Simulation summary

YCrB4 (Pbam) was studied in r2SCAN+rVV10, where its K_0 equals 206 GPa.
Within r²SCAN, Ga8GeO14 (Pmc21) is found to have a K_0 of 114 GPa.
Within r²SCAN, Ca3Ag2Cl8 (C2/m) is found to have a K_0 of 24 GPa.
Rb2MnF4 (I4/mmm) was studied in r2SCAN+U, where its K_0 equals 45 GPa.
Sc2GaTe (P6_3/mmc) was studied in LDA, where its K_0 equals 75 GPa.
BaNi3Si2 (P63/mmc) was studied in r²SCAN, where its K_0 equals 99 GPa.
SrGe(BO3)2 (R-3) was studied in r²SCAN, where its K_0 equals 131 GPa.
TaGe (Pnma) was studied in r²SCAN, where its K_0 equals 161 GPa.
MgZnTeSe (R3m) was studied in r2SCAN+rVV10, where its K_0 equals 51 GPa.
Within r²SCAN, V4InGaC2 (P-6m2) is found to have a K_0 of 177 GPa.
Ca5Sb3 (P6_3/mcm) was studied in r²SCAN, where its K_0 equals 39 GPa.
niobium gallium carbide MAX phase (P6_3/mmc) was studied in r²SCAN, where its K_0 equals 188 GPa.
HoIn (Pm-3m) was studied in r²SCAN, where its K_0 equals 64 GPa.
Within r2SCAN+rVV10, La2Rh2In (P4/mbm) is found to have a K_0 of 89 GPa.
6H-perovskite Ba3MgIr2O9 was studied in r²SCAN, where its K_0 equals 121 GPa.
Sr2Hf7O16 (R-3) was studied in r²SCAN, where its K_0 equals 197 GPa.